Calculated properties

Compound & Symmetry & Case & Functional & Magnetization M [μB per atom] \\
\hline
RhCo$_{2}$ & - & (001)-oriented film, about 12 Å thick ({110} on the underlying cubic axes) & WC & 1.32 \\
CrNiTe$_{2}$ & Imm2, #44 & - & DFT (PBEsol) & 0.79 \\